{"formula": "freestanding (011)-oriented monoclinic ZrO2 (P21/c) thin film with a thickness of 8 cation layers", "case": "each surface carrying 5 added H2O per 38 Å²", "xc": "r²SCAN+rVV10", "remark": "not checked against measurements", "ΔE vs. bulk m-phase (P21/c) and free H2O at 0 K [meV per cation]": -250.6}
{"formula": "InGaZnO4", "sg": "P2/m", "case": "Os on Ga's site, Ga and Zn ordered in rows, charge +2, spin 1/2, about Cs symmetry, nucleus: Ga with 4 O at 1.87 to 1.93 Å, 3.19 Å from the atom with the most spin", "xc": "hybrid DFT (HSE06)", "remark": "the isotropic part lacks core polarization", "isotropic hyperfine parameter a(⁶⁹Ga) [MHz]": -10.3, "⁶⁹Ga anisotropic hyperfine parameter b (A∥ = a + 2b) [MHz]": 0.34}